Computed values

formula & symmetry & functional & volume [Å^3/atom] \\
\hline
Sr2ZrRuO6 & I4/m & MACE-MPA-0 (machine-learned potential) & 13.5 \\
In$_{2}$Ga$_{2}$PAs$_{3}$ & R3m & GGA-PBEsol & 24.7 \\